First-principles data

h-BN [P63/mmc], N on B's site, at the measured lattice, charge -1, spin 1/2, about Cs symmetry
functional: r²SCAN on HSE06 geometries
remark: a lower, rearranged state exists
summed spin population Σρ(B): 0.17 electrons
summed spin population Σρ(N): 0.83 electrons